Q: What does the study of a defect (r2SCAN, against HSE06's band edges) give for As on Se's site in SrCuMgGaSe4 in I-4?
A: The defect formation energy (DFE) with E_F at the center of the band gap, under defect-favoring growth conditions is 1.03 eV.

Q: What does the study of a defect (r2SCAN, against HSE06's band edges) give for sodium in an interstitial position in zinc blende beryllium oxide?
A: The defect formation energy (DFE) with E_F at the center of the band gap, under defect-favoring growth conditions is 7.02 eV and the E_f(Na_i) at E_F = E_VBM + E_g/2 with μ_Na at its elemental value is 7.02 eV.

Q: What does the study of a defect (r2SCAN, against HSE06's band edges, with one trapped carrier's self-interaction removed) give for K on Ba's site in Ba2GaSbO6 in Fm-3m?
A: The defect formation energy (DFE) with E_F at the center of the band gap, under defect-favoring growth conditions is 1.66 eV.

Q: What does the study of a defect (r2SCAN, against HSE06's band edges, with one trapped carrier's self-interaction removed) give for phosphorus at the sulfur position in LuAgS₂ in No. 166?
A: The defect formation energy (DFE) with E_F at the center of the band gap, under defect-favoring growth conditions is 2.95 eV.

Task: estimate the the study of a defect (r2SCAN+rVV10, against HSE06's band edges) result for antimony at the tellurium position in KAcTe₂ in No. 166.
Answer: defect formation energy (DFE) with E_F at the center of the band gap, under defect-favoring growth conditions 1.05 eV

Q: What does the study of a defect (r2SCAN+rVV10, against HSE06's band edges) give for silver at the magnesium position in MgCdSi₂P₄ in No. 7?
A: The defect formation energy (DFE) with E_F at the center of the band gap, under defect-favoring growth conditions is 0.32 eV.

Q: What does the study of a defect (r2SCAN, against HSE06's band edges) give for hydrogen in an interstitial position in BaYCuSe₃ in No. 63?
A: The defect formation energy (DFE) with E_F at the center of the band gap, under defect-favoring growth conditions is 1.89 eV and the formation energy of H_i⁺ at the VBM is 0.99 eV.

Task: estimate the the study of a defect (r2SCAN, against HSE06's band edges) result for hydrogen in an interstitial position in AgHg₂BS₄ in No. 31.
Answer: defect formation energy (DFE) with E_F at the center of the band gap, under defect-favoring growth conditions 0.78 eV

Q: What does the study of a defect (r2SCAN+rVV10, against HSE06's band edges) give for hydrogen in an interstitial position in GaSiAsS in No. 160?
A: The defect formation energy (DFE) with E_F at the center of the band gap, under defect-favoring growth conditions is 1.66 eV.

Q: What does the study of a defect (r2SCAN+rVV10, against HSE06's band edges) give for interstitial H in Cu2SiSe3 in Cmc21?
A: The defect formation energy (DFE) with E_F at the center of the band gap, under defect-favoring growth conditions is 1.28 eV.

Task: estimate the the study of a defect (r2SCAN, against HSE06's band edges) result for copper at the gallium position in ordered Ga₀.₇₅Al₀.₂₅N in No. 121.
Answer: defect formation energy (DFE) with E_F at the center of the band gap, under defect-favoring growth conditions 3.81 eV

Q: What does the study of a defect (r2SCAN, against HSE06's band edges) give for hydrogen in an interstitial position in BaSr₂BiI₃ in No. 123?
A: The defect formation energy (DFE) with E_F at the center of the band gap, under defect-favoring growth conditions is 1.13 eV.

Task: estimate the the study of a defect (r2SCAN, against HSE06's band edges, with one trapped carrier's self-interaction removed) result for selenium at the bromine position in Sr₃SbBr₃ in No. 214.
Answer: defect formation energy (DFE) with E_F at the center of the band gap, under defect-favoring growth conditions 0.63 eV

Task: estimate the the study of a defect (r2SCAN, against HSE06's band edges) result for Be on Al's site in chalcopyrite InAlAs2 in I-42d.
Answer: defect formation energy (DFE) with E_F at the center of the band gap, under defect-favoring growth conditions 0.13 eV

Q: What does the study of a defect (r2SCAN, against HSE06's band edges) give for interstitial H in Zn4Se3S in P-43m?
A: The defect formation energy (DFE) with E_F at the center of the band gap, under defect-favoring growth conditions is 1.83 eV.

Task: estimate the the study of a defect (r2SCAN+rVV10, against HSE06's band edges, with one trapped carrier's self-interaction removed) result for P on S's site in NaScS2 in R-3m.
Answer: defect formation energy (DFE) with E_F at the center of the band gap, under defect-favoring growth conditions 1.13 eV